When the complex formed by a substitutional B atom and a substitutional S atom (B_Si–S_Si) in c-Si (charge 0, spin 1/2, about C3v symmetry, nucleus: Si with 1 S at 2.33 Å and 3 Si at 2.34 to 2.37 Å, 4.37 Å from the atom with the most spin, mean of 3 alike) is calculated with HSE (remark: probably depends on the cell's size; the isotropic part lacks core polarization), the eigenvalue of A(²⁹Si) closest to zero is 0.15 MHz, the ²⁹Si A-tensor principal component of second-largest magnitude is 0.24 MHz and the largest-magnitude principal value of the ²⁹Si hyperfine tensor is -11.7 MHz.